First-principles data

- interstitial O in a stack of amorphous HfO2 between TiN(111) electrodes with 5.2 more O per nm², 2.5 Å inside the electrode from interface 1, 8.6×10¹³ per cm²: HSE (remark: one site in one model; only metastable here; run without spin) Bader charge on O -1.25 e